Computed values

With DFT (r2SCAN), we obtain for Ni6Ga2N in P4/mmm, tetragonal an unscreened free-electron (Drude) plasma energy of 2.88 eV, a smallest principal value of unscreened ħω_p of 2.37 eV, an energy of the lowest-lying plasmon of 16.50 eV, a localised surface plasmon Q factor (−ε1/ε2) for 633 nm light of 0.06, an absorptance averaged over the solar spectrum in the opaque limit of 44 % and a light transmittance τv of a 10 nm layer of 31 %.

With DFT (r2SCAN), we obtain for MgAgGa2 in C2/c, monoclinic an unscreened free-electron (Drude) plasma energy of 6.30 eV, a smallest principal value of unscreened ħω_p of 5.75 eV, an energy of the lowest-lying plasmon of 11.90 eV, a localised surface plasmon Q factor (−ε1/ε2) for 633 nm light of 1.0, an absorptance averaged over the solar spectrum in the opaque limit of 21 % and a light transmittance τv of a 10 nm layer of 15 %.